| formula | case | method | remark | valence band offset relative to the wurtzite phase (anion-aligned) [eV] | conduction band edge position relative to the wurtzite conduction band edge, aligned at the anions [eV] |
|---|---|---|---|---|---|
| Sc-doped AlN in the planar-constrained layered hexagonal phase (41.7% cation substitution, dopants sequentially filling neighboring (0001) planes) | stress-free, Al28Sc20N48 cell | HSE06 on r2SCAN+rVV10 geometries | not checked against measurements | 1.02 | -0.39 |
| rs-AlN doped with 4.17 cation% Hf and 4.17 anion% C | stress-free, one quasi-random Al46Hf2C2N46 cell | HSE06 on r2SCAN+rVV10 geometries | not checked against measurements | 0.68 | 0.23 |